DFT results

* scandium telluride ScTe$_{3}$, atomically thin sheet: DFT (r2SCAN) work function 4.70 eV